r²SCAN+rVV10 predicts that a ferroelectric Pca2_1 Hf0.5Zr0.5O2(001) film sandwiched between Ni(111) electrodes under short-circuit conditions (8 cation layers thick, ordered alloy, fcc Ni strained to match the film, abrupt interfaces, single domain, polarization relative to cubic fluorite) (remark: this method missed its lab check; includes any change in the interface's bonding) has a ΔΦ_B for electrons (P away from electrode − P toward electrode) of -0.70 eV and a λ_eff of -0.049 angstrom.
PBEsol with a finer k-mesh on r²SCAN+rVV10 geometries gives a ferroelectric Pca2_1 Hf0.5Zr0.5O2(001) film sandwiched between Nb(110) electrodes under short-circuit conditions (8 cation layers thick, ordered alloy, bcc Nb strained to match the film, abrupt interfaces, single domain, polarization referenced to cubic fluorite) (remark: the same calculation in r2SCAN+rVV10 missed its lab check; includes any change in the interface's bonding) a ΔΦ_B for electrons (P away from electrode − P toward electrode) of 0.04 eV.
r²SCAN+rVV10 predicts that a ferroelectric Pca2_1 ZrO2(001) film sandwiched between Nb(110) electrodes under short-circuit conditions (ferroelectric thickness 8 cation layers, mismatch strain applied to the bcc Nb metal, abrupt junctions, one domain, P referred to centrosymmetric cubic fluorite) (remark: this method missed its lab check; includes any change in the interface's bonding) has a ΔΦ_B for electrons (P away from electrode − P toward electrode) of 0.23 eV and a λ_eff of 0.020 angstrom.
TASK on r²SCAN+rVV10 geometries predicts that a ferroelectric Pca2_1 ZrO2(001) film sandwiched between Mo(110) electrodes under short-circuit conditions (ferroelectric thickness 10 cation layers, mismatch strain applied to the bcc Mo metal, abrupt junctions, one domain, P referred to centrosymmetric cubic fluorite) (remark: the same calculation in r2SCAN+rVV10 missed its lab check; includes any change in the interface's bonding) has a ΔΦ_B for electrons (P away from electrode − P toward electrode) of 0.02 eV.
LDA on r²SCAN+rVV10 geometries gives the Ir(001)/P4mm-PbZr0.5Ti0.5O3(001)/Ir(001) junction in short circuit (17 cation planes thick, ending in PbO, ordered alloy, fcc Ir strained to fit the film, abrupt single-domain model) (remark: the same calculation in r2SCAN+rVV10 missed its lab check; includes any change in the interface's bonding) a ΔΦ_B for electrons (P away from electrode − P toward electrode) of -0.04 eV.
PBEsol on r²SCAN+rVV10 geometries gives a ferroelectric Pca2_1 Hf0.5Zr0.5O2(001) film sandwiched between Mo(110) electrodes under short-circuit conditions (8 cation planes thick, ordered alloy, bcc Mo strained to fit the film, abrupt single-domain model, polarization counted from cubic fluorite, with Al in place of the metal of the electrode's first plane at its top interface, at the top electrode) (remark: the same calculation in r2SCAN+rVV10 missed its lab check; an electrode reconstructed; includes any change in the interface's bonding) a ΔΦ_B for electrons (P away from electrode − P toward electrode) of 0.60 eV.
RPBE on r²SCAN+rVV10 geometries predicts that a shorted capacitor of polar (Pca21) Hf0.5Zr0.5O2 (111) between Rh(111) electrodes (6 cation planes thick, ordered alloy, fcc Rh strained to fit the film, abrupt single-domain model, polarization counted from cubic fluorite, with 1 O added for each outermost cation at its top interface, at the top electrode) (remark: the same calculation in r2SCAN+rVV10 missed its lab check; includes any change in the interface's bonding) has a ΔΦ_B for electrons (P away from electrode − P toward electrode) of -0.16 eV.
TASK on r²SCAN+rVV10 geometries predicts that a Pca2_1 Hf0.5Zr0.5O2(111) ferroelectric capacitor with Pt(111) electrodes under short-circuit boundary conditions (6 cation planes thick, ordered alloy, fcc Pt strained to fit the film, abrupt single-domain model, polarization counted from cubic fluorite, with 1/2 O removed and 1/2 N added for each outermost cation at its top interface, at the top electrode) (remark: the same calculation in r2SCAN+rVV10 missed its lab check; an electrode reconstructed; includes any change in the interface's bonding) has a ΔΦ_B for electrons (P away from electrode − P toward electrode) of -0.15 eV.